Calculated properties

compound & space group & system & theory & density of states N(E) averaged over approximately E$_{F}$ ± 0.4 eV [states/eV per atom] \\
\hline
orthorhombic PtAg$_{2}$Cu$_{3}$ & Pmmm & Li$_{\mathrm{Ag}}$, site fraction 1/12 & WC & 0.354 \\